Formula & Case & Method & Remark & Breaking Ta-Cl bond distance at the TS [Å] & abs(ν$_{imag}$) at the TS, rigid slab [cm-1] & net Bader charge of the adsorbate at the transition state [e] & ΔE$_{ZPE}$‡ for the forward reaction [eV] \\
\hline
TaCl$_5$* → TaCl$_4$* + Cl* on H-precovered, Si-terminated TaSi$_2$(10$\bar{1}$2) (13.8 H/nm²) & 1.53 nm² cell & rev-vdW-DF2 & the surface itself rearranges & 3.85 & 13 & -0.47 & 0.00 \\